Simulation summary

r2SCAN+rVV10 gives Lu4PbC2Sb in P-6m2, No. 187 (wavelength: 633, thickness: 10) a chroma C* of 6, a solar absorption efficiency of a flat surface of 46 %, a light transmittance τv of a layer of thickness 10 nm under daylight illumination of 33 %, a hyperbolic bandwidth of 0.32 eV and a reflectance contrast between polarisations at 633 nm of 21 points.
DFT-PBEsol predicts that SrMg2Cd in Fm-3m (wavelength: 633, thickness: 10) has a chroma C* of 4, a solar absorption efficiency of a flat surface of 35 %, a light transmittance τv of a layer of thickness 10 nm under daylight illumination of 22 %, a hyperbolic bandwidth of 0.00 eV and a reflectance contrast between polarisations at 633 nm of 0 points.
DFT-PBEsol predicts that YNiSi2 in Cmcm, No. 63 (wavelength: 633, thickness: 10) has a chroma C* of 0.00, a solar absorption efficiency of a flat surface of 43 %, a luminous transmittance T_lum at a film thickness of 10 nm of 22 % and a hyperbolic bandwidth of 0.00 eV.
DFT-PBE predicts that Hf2Nb3 in R-3m (wavelength: 633, thickness: 10) has a chroma C* of 1, a solar absorption efficiency of a flat surface of 32 %, a luminous transmittance T_lum at a film thickness of 10 nm of 27 % and a hyperbolic bandwidth of 0.00 eV.
DFT (r2SCAN) gives Ti2WAl in Fm-3m, No. 225 (wavelength: 633, thickness: 10) a chroma C* of 3, a solar absorption efficiency of a flat surface of 42 %, a luminous transmittance T_lum at a film thickness of 10 nm of 19 % and a hyperbolic bandwidth of 0.00 eV.
DFT-PBEsol gives Mg4Hg3P2 in P-3m1 (wavelength: 532, thickness: 10) a chroma C* of 3, a solar absorption efficiency of a flat surface of 32 %, a luminous transmittance T_lum at a film thickness of 10 nm of 16 % and a hyperbolic bandwidth of 0.00 eV.
DFT-PBEsol predicts that BaPd2P2 in P4/mmm (wavelength: 633, thickness: 10) has a chroma C* of 5, a solar absorption efficiency of a flat surface of 52 %, a luminous transmittance T_lum at a film thickness of 10 nm of 43 % and a hyperbolic bandwidth of 0.00 eV.
DFT (r2SCAN) gives FeCoAlSi in F-43m, No. 216 a chroma C* of 5, a L* of 75, an a* (CIE 1976 L*a*b*) of -1, a b* of 5, a minimum ħω_p over polarizations of 3.08 eV and a solar absorption efficiency of a flat surface of 51 %.
DFT (r2SCAN) predicts that Sr2AgAu in Amm2 (wavelength: 633, thickness: 10) has a chroma C* of 6, a solar absorption efficiency of a flat surface of 38 %, a light transmittance τv of a layer of thickness 10 nm under daylight illumination of 46 %, a hyperbolic bandwidth of 0.00 eV and a reflectance contrast between polarisations at 633 nm of 5 points.
DFT-PBEsol predicts that SrMg2Cd2 in I4/mmm, No. 139 (wavelength: 300, thickness: 10) has a chroma C* of 5, a solar absorption efficiency of a flat surface of 26 %, a light transmittance τv of a layer of thickness 10 nm under daylight illumination of 36 %, a hyperbolic bandwidth of 0.00 eV and a reflectance contrast between polarisations at 300 nm of 4 points.
DFT-PBEsol gives CaLuPd2 in Fm-3m (wavelength: 633, thickness: 10) a chroma C* of 20, a solar absorption efficiency of a flat surface of 34 %, a light transmittance τv of a layer of thickness 10 nm under daylight illumination of 52 %, a hyperbolic bandwidth of 0.00 eV, a reflectance contrast between polarisations at 633 nm of 0 points and an average C_abs/V of a small sphere in water (λ = 400–700 nm) of 36.2 μm² per μm³.
DFT-PBEsol gives Mg2HfAl5B4 in P-6m2, No. 187 (wavelength: 532, thickness: 10) a chroma C* of 2, a solar absorption efficiency of a flat surface of 15 %, a luminous transmittance T_lum at a film thickness of 10 nm of 15 % and a hyperbolic bandwidth of 0.00 eV.
DFT-PBEsol gives half-Heusler MgNiSb (wavelength: 633, thickness: 200) a chroma C* of 31, a solar absorption efficiency of a flat surface of 45 %, a light transmittance τv of a layer of thickness 200 nm under daylight illumination of 3 %, a hyperbolic bandwidth of 0.00 eV and a reflectance contrast between polarisations at 633 nm of 0 points.
DFT-PBEsol gives Nb3GeC in Cmcm (wavelength: 633, thickness: 10) a chroma C* of 4, a solar absorption efficiency of a flat surface of 42 %, a light transmittance τv of a layer of thickness 10 nm under daylight illumination of 21 %, a hyperbolic bandwidth of 0.00 eV and a reflectance contrast between polarisations at 633 nm of 3 points.
DFT-PBEsol gives Ti3SnC in Pm-3m, No. 221 (wavelength: 450, thickness: 10) a chroma C* of 7, a solar absorption efficiency of a flat surface of 49 %, a light transmittance τv of a layer of thickness 10 nm under daylight illumination of 26 %, a hyperbolic bandwidth of 0.00 eV and a reflectance contrast between polarisations at 450 nm of 0 points.
DFT-PBE predicts that YPt2Al2 in I4/mmm, No. 139 (wavelength: 633, thickness: 10) has a chroma C* of 21, a solar absorption efficiency of a flat surface of 32 %, a light transmittance τv of a layer of thickness 10 nm under daylight illumination of 42 %, a hyperbolic bandwidth of 0.00 eV and a reflectance contrast between polarisations at 633 nm of 2 points.
DFT (r2SCAN) gives ZnC2 in P-3m1 (wavelength: 633, thickness: 10) a chroma C* of 20, a solar absorption efficiency of a flat surface of 52 %, a light transmittance τv of a layer of thickness 10 nm under daylight illumination of 57 %, a hyperbolic bandwidth of 1.35 eV and a reflectance contrast between polarisations at 633 nm of 14 points.
DFT-PBEsol predicts that ScGeSi in Cmcm (wavelength: 633, thickness: 10) has a chroma C* of 1, a solar absorption efficiency of a flat surface of 37 %, a light transmittance τv of a layer of thickness 10 nm under daylight illumination of 20 %, a hyperbolic bandwidth of 0.00 eV, a reflectance contrast between polarisations at 633 nm of 7 points and an average C_abs/V of a small sphere in water (λ = 400–700 nm) of 13.4 μm² per μm³.
DFT (r2SCAN) gives Y3CSb in Cmcm, No. 63 (wavelength: 633, thickness: 10) a chroma C* of 1, a solar absorption efficiency of a flat surface of 62 %, a luminous transmittance T_lum at a film thickness of 10 nm of 38 % and a hyperbolic bandwidth of 0.00 eV.
DFT-PBEsol predicts that CaMg4Hg in Cmmm, No. 65 (wavelength: 300, thickness: 10) has a chroma C* of 1, a solar absorption efficiency of a flat surface of 17 %, a light transmittance τv of a layer of thickness 10 nm under daylight illumination of 31 %, a hyperbolic bandwidth of 0.00 eV and a reflectance contrast between polarisations at 300 nm of 12 points.
DFT-PBEsol predicts that CdSn5P4 in I4/m, No. 87 (wavelength: 532, thickness: 10) has a chroma C* of 1, a solar absorption efficiency of a flat surface of 26 %, a light transmittance τv of a layer of thickness 10 nm under daylight illumination of 10 %, a hyperbolic bandwidth of 0.00 eV and a reflectance contrast between polarisations at 532 nm of 1 points.
DFT-PBEsol predicts that Nb2Ga7C in R-3m, No. 166 (wavelength: 532, thickness: 10) has a chroma C* of 4, a solar absorption efficiency of a flat surface of 20 %, a light transmittance τv of a layer of thickness 10 nm under daylight illumination of 10 %, a hyperbolic bandwidth of 0.00 eV and a reflectance contrast between polarisations at 532 nm of 5 points.
DFT (r2SCAN) predicts that PtZnSn in F-43m, No. 216 (wavelength: 633, thickness: 10) has a chroma C* of 39, a solar absorption efficiency of a flat surface of 23 %, a luminous transmittance T_lum at a film thickness of 10 nm of 57 % and a hyperbolic bandwidth of 0.00 eV.
DFT-PBEsol gives Ba2GaSiC6 in P-6m2 (wavelength: 800, thickness: 10) a chroma C* of 4, a solar absorption efficiency of a flat surface of 50 %, a light transmittance τv of a layer of thickness 10 nm under daylight illumination of 39 %, a hyperbolic bandwidth of 0.00 eV and a reflectance contrast between polarisations at 800 nm of 16 points.
DFT-PBEsol gives Y2PtAg in Fm-3m (wavelength: 633, thickness: 10) a chroma C* of 10, a solar absorption efficiency of a flat surface of 40 %, a luminous transmittance T_lum at a film thickness of 10 nm of 55 % and a hyperbolic bandwidth of 0.00 eV.
r2SCAN+rVV10 gives Y2Tl2C in P-3m1, No. 164 (wavelength: 633, thickness: 10) a chroma C* of 7, a solar absorption efficiency of a flat surface of 44 %, a light transmittance τv of a layer of thickness 10 nm under daylight illumination of 28 %, a hyperbolic bandwidth of 0.12 eV and a reflectance contrast between polarisations at 633 nm of 4 points.
DFT-PBE gives YMgAu2 in Fm-3m, No. 225 (wavelength: 633, thickness: 10) a chroma C* of 12, a solar absorption efficiency of a flat surface of 29 %, a light transmittance τv of a layer of thickness 10 nm under daylight illumination of 49 %, a hyperbolic bandwidth of 0.00 eV and a reflectance contrast between polarisations at 633 nm of 0 points.
DFT-PBEsol gives BaHg4In2Ge2 in P4/mmm, No. 123 (wavelength: 532, thickness: 10) a chroma C* of 3, a solar absorption efficiency of a flat surface of 25 %, a light transmittance τv of a layer of thickness 10 nm under daylight illumination of 19 %, a hyperbolic bandwidth of 0.00 eV and a reflectance contrast between polarisations at 532 nm of 2 points.
DFT (r2SCAN) gives MnP-type iridium monosilicide in Pnma, No. 62 (wavelength: 633, thickness: 10) a chroma C* of 6, a solar absorption efficiency of a flat surface of 58 %, a light transmittance τv of a layer of thickness 10 nm under daylight illumination of 39 %, a hyperbolic bandwidth of 0.58 eV and a reflectance contrast between polarisations at 633 nm of 15 points.
DFT-PBEsol gives Mg2NiPd in Fm-3m, No. 225 (wavelength: 633, thickness: 10) a chroma C* of 6, a solar absorption efficiency of a flat surface of 30 %, a light transmittance τv of a layer of thickness 10 nm under daylight illumination of 35 %, a hyperbolic bandwidth of 0.00 eV, a reflectance contrast between polarisations at 633 nm of 0 points and an average C_abs/V of a small sphere in water (λ = 400–700 nm) of 23.1 μm² per μm³.
DFT-PBE gives MgIn2 in I4_1/amd, No. 141 (wavelength: 633, thickness: 10) a chroma C* of 0.00, a solar absorption efficiency of a flat surface of 10 %, a luminous transmittance T_lum at a film thickness of 10 nm of 18 % and a hyperbolic bandwidth of 0.00 eV.
DFT-PBE predicts that Y2Zn2In in P4/mbm (wavelength: 300, thickness: 10) has a chroma C* of 2, a solar absorption efficiency of a flat surface of 40 %, a luminous transmittance T_lum at a film thickness of 10 nm of 29 % and a hyperbolic bandwidth of 0.00 eV.